| formula | case | method | remark | C_Q(¹⁷O) [MHz] |
|---|---|---|---|---|
| amorphous InGaZnO4 of low density (4.75 g/cm³) | O atom (bonded to 1 In and 2 Ga at 1.83 to 2.22 Å), defect-free, quenched sample 7 | HSE06 on r2SCAN geometries | such values missed their lab check; a learned potential made the glass | 4.03 |